Calculated properties

PBEsol on HSE06 geometries run on diamond cubic Si [Fd-3m], complex of Sb at a substitutional site and S at a substitutional site (Sb_Si–S_Si), charge state 0, total spin 1/2, approximate point group C3v (remark: the cell is far too small for this state) finished: net spin on all the S atoms = 0.03 electrons, net spin on all the Sb atoms = 0.01 electrons, net spin on all the Si atoms = 0.96 electrons